Simulation summary

a mean-field microkinetic model on optB88-vdW//rev-vdW-DF2 (worse than guessing on published processes) predicts that thermal ALD of Ru on Ru(0001) from Ru(dmpd)2, then O2, then H2 (doses: 10 Pa for 2 s then 100 Pa for 10 s then 100 Pa for 10 s, with 5 s purges, dmpd: 2,4-dimethylpentadienyl) (remark: this model missed its lab check; the model has no sink for the precursor's carbon, so any that stays limits growth; no growth of Ru, with solid RuO2 favoured; that may be false, as this functional puts deposition too far uphill) has a net growth per cycle (GPC) of Ru at 100 °C of 0.00 atoms/nm².